At the optB88-vdW//r²SCAN+rVV10 level, the reaction [C2H3O2]* + Mo(MeCp)(CO)2(NO) → [C2H3O2]Mo(MeCp)(CO)(NO)* + CO (Mo(MeCp)(CO)2(NO) = dicarbonyl(methylcyclopentadienyl)(nitrosyl)molybdenum) at a full inhibitor layer of acetic acid (bound by AcOH + NH2* → C2H3O2* + NH3; 4.3 per nm²) on amorphous Si3N4 film surface with NH2 and NH site densities of 4.3 and 4.3 nm⁻², respectively (1.16 nm² supercell) (remark: not checked against measurements; its edge-sharing tetrahedra may be unusually reactive; one patch of a glass that a learned potential made; the slab has a lower form) shows a ΔEr for forming the adsorbed products from the non-interacting reactants of 0.50 eV and a ΔE_rxn (separated reactants → separated products) of 0.66 eV.
At the r²SCAN+rVV10//rev-vdW-DF2 level, the reaction CH2N* → HCN* + H* on Mo(110) (remark: not checked against measurements) shows a ΔrE for separately adsorbed species of -0.86 eV.
At the rev-vdW-DF2 level, the reaction Ta(CH3)* + H* → Ta* + CH4* on N-terminated ε-TaN(10-11) (remark: this method puts whole depositions too far uphill) shows a ΔrE for separately adsorbed species of 1.25 eV.
According to r²SCAN+rVV10, the reaction O-H* + EtI → O-C2H5* + HI (EtI = iodoethane) on model SiOCH: methylated a-SiO2, 2.8 Si-CH3 nm⁻², 1.4 OH nm⁻² (1.45 nm² supercell) (remark: not checked against measurements; one patch of a glass that a learned potential made; the slab may have a lower form) has a ΔEr for forming the adsorbed products from the non-interacting reactants of -0.06 eV, a ΔE_rxn (separated reactants → separated products) of 0.25 eV and a ΔE_des (gaseous product) of 0.30 eV.
According to RPBE//rev-vdW-DF2, the decomposition CH3N* → CH3* + N* over Si-terminated IrSi(011), indexed with b < a < c (remark: not checked against measurements) has a ΔrE for separately adsorbed species of -0.06 eV.
At the r²SCAN+rVV10 level, the reaction MoCl5 → MoCl4* + Cl* at a full inhibitor layer of acetic acid (bound by AcOH → C2H3O2* + ½ H2; 7.6 per nm²) on bare Ru(0001) (1.57 nm² cell) (remark: not checked against measurements; a product has no bond to the surface, and might desorb; the inhibitors move aside, over an unknown barrier) shows a ΔEr for forming the adsorbed products from the non-interacting reactants of -0.44 eV.
According to r²SCAN on r²SCAN+rVV10 geometries, the reaction Al-O + HF → Al-F + H-O of one molecule with one Al-O bond in amorphous Al2O3 (at one 1.74 Å bond picked as typical, with the attacked Al bonded to 4 O, and the leaving O to 3 Al at angles of 114° and 116° to the bond) (remark: the same calculation in r2SCAN+rVV10 missed its lab check on reaction energies; a learned potential made the glass; other bonds change too; the search is unsure in glasses with a metal; the molecule splits at another bond first; the attacked bond doesn't fully break) has an E(product) − E(empty glass) − E(free molecule) of 0.52 eV.
According to rev-vdW-DF2//r²SCAN+rVV10, the etch step (*C)3SiH + F(g) → (*C)3Si• + HF(g) (F• taking H) on 4H-SiC(0001):H (1 H per top Si) (0.98 nm² surface cell) (remark: not checked against measurements; on the hexagonally stacked one of this polytype's two terraces) has a ΔE (separated reactants → separated products) of -2.29 eV, a ΔE (separated reactants → adsorbed products) of -2.49 eV and an E_des of the gaseous product of 0.20 eV.
At the rev-vdW-DF2//r²SCAN+rVV10 level, the reaction [C4H9O3P]H* + MoCl5 → [C4H9O3P]MoCl4* + HCl at a full inhibitor layer of butylphosphonic acid (bound by BuPO3H2 + H* → PC4H10O3* + H2; 5.1 per nm²) on Si(100)-2×1:H, with a single H on every dimer atom (1.18 nm² supercell) (remark: not checked against measurements; a chelated product may be lower; the separated products may be too high) shows a ΔE_rxn (separated reactants → separated products) of 1.87 eV.
According to ωB97M-V//r²SCAN+rVV10, the reaction O-H* + HfCp2Cl2 → O-Hf(C5H5)2Cl* + HCl (HfCp2Cl2 = dichlorobis(cyclopentadienyl)hafnium) at a full inhibitor layer of acetic acid (bound by AcOH + OH* → C2H3O2* + H2O; 6.7 per nm²), less one molecule per cell, on amorphous HfO2 with 6.7 OH per nm² (1.19 nm² cell) (remark: not checked against measurements; a surface atom is drawn up, over an unknown barrier; one patch of a glass that a learned potential made) has a ΔEr for forming the adsorbed products from the non-interacting reactants of -0.10 eV and a ΔE_rxn (separated reactants → separated products) of 0.15 eV.
At the r²SCAN+rVV10//rev-vdW-DF2 level, the reaction (Cp)* → cyclo[CCHCHCHCH]* + H* on Si-terminated C49-TiSi2(021) (axes a < c < b) (remark: not checked against measurements) shows a ΔrE for separately adsorbed species of -0.32 eV.
At the HSE06-D3(BJ)//r²SCAN+rVV10 level, the reaction H(g) + H* → H2(g) (abstraction by a radical) at a surface Ga atom on H-covered GaN(0001) (H on three top atoms in four, 1.05 nm² cell) (remark: not checked against measurements) shows a ΔE_rxn from the separated reactants to the separated products of -0.95 eV, a ΔE_rxn from the separated reactants to the adsorbed products, prior to desorption of -1.21 eV and a desorption energy of the volatile product of 0.25 eV.
At the r²SCAN+rVV10//rev-vdW-DF2 level, bond scission in SiIN(C(CH3)(NCH(CH3)2))(CH(CH3)2)* giving iPr-amd* + SiI* on NiSi(111) with mixed Ni/Si termination (iPr-amd: N,N'-diisopropylacetamidinate) (remark: not checked against measurements; the surface itself rearranges) shows a ΔrE for separately adsorbed species of -0.94 eV.
According to optB88-vdW//rev-vdW-DF2, the reaction Si2* → 2 Si* on Si-terminated tetragonal WSi2(112) (remark: not checked against measurements; the surface itself rearranges) has a ΔrE for separately adsorbed species of 0.31 eV.
At the RPBE//rev-vdW-DF2 level, the reaction BC* → B* + C* on Al/Ir-terminated IrAl(110) (remark: not checked against measurements) shows a ΔrE for separately adsorbed species of 0.27 eV.
According to r²SCAN+rVV10, the reaction Hf(NEtMe)4 → Hf(NEtMe)3* + NEtMe* (Hf(NEtMe)4 = tetrakis(ethylmethylamido)hafnium) at a full inhibitor layer of ethanol (bound by EtOH → C2H5O* + ½ H2; 6.7 per nm²), less one molecule per cell, on clean W(110) (1.48 nm² supercell) (remark: not checked against measurements; a product has no bond to the surface, and might desorb; the reference layer relaxed to a lower form) has a ΔEr for forming the adsorbed products from the non-interacting reactants of 1.44 eV.
According to RPBE//rev-vdW-DF2, the reaction Rh(cod)(Cp)* + O* → Rh(Cp)* + cyclo[CH(O)CH2CH2CHCHCH2CH2CH]* on Rh(111) (cod: 1,5-cyclooctadiene) (remark: this method puts whole depositions too far uphill) has a ΔrE for separately adsorbed species of 0.09 eV.
According to RPBE//rev-vdW-DF2, the reaction NH2* + O* → NH* + OH* on Co/Si-terminated CoSi2(110) (remark: not checked against measurements) has a ΔrE for separately adsorbed species of 0.69 eV.
According to r²SCAN+rVV10//rev-vdW-DF2, the elementary step NH* + O* → OH* + N* on RuAl(100) with Al termination (remark: not checked against measurements) has a ΔrE for separately adsorbed species of 0.21 eV.
According to rev-vdW-DF2, the reaction chain-C6* → 2 CCC* on Al-terminated Al3Ti(110) (chain-C6: a chain of bare carbon atoms) (remark: not checked against measurements) has a ΔrE for separately adsorbed species of -1.86 eV.
According to r²SCAN+rVV10, the reaction GeCl2(g) → GeCl2* (addition to dangling bonds; the Ge atom bridges the two sites) at the two atoms of one dimer (bare Ge and bare Ge) on clean Si(001)-2×1 (2.36 nm² cell) (remark: not checked against measurements) has a ΔE_rxn from the separated reactants to the product of -1.36 eV.
According to RPBE//rev-vdW-DF2, the dissociation of an adsorbed C6 chain into 2 adsorbed CCC fragments on the Ir(211) surface (chain-C6: a chain of bare carbon atoms) (remark: not checked against measurements) has a ΔrE for separately adsorbed species of -0.45 eV.
According to HSE06-D3(BJ)//r²SCAN+rVV10, the reaction O-H* + MoO2Cl2 → O-MoO2Cl* + HCl at a full inhibitor layer of aniline (bound by aniline + OH* → C6H6N* + H2O; 2.7 per nm²), less one molecule per cell, on amorphous MoO3 with 4.1 OH per nm² (a model of molybdenum's native oxide) (1.46 nm² cell) (remark: not checked against measurements; a structure isn't fully relaxed; one patch of a glass that a learned potential made) has a ΔEr for forming the adsorbed products from the non-interacting reactants of -0.59 eV.
At the r²SCAN+rVV10 level, the reaction MoOCl4 → MoOCl3* + Cl* on clean Pt(111) (1.07 nm² supercell) (remark: not checked against measurements; its electronic state is in doubt) shows a ΔEr for forming the adsorbed products from the non-interacting reactants of -2.96 eV.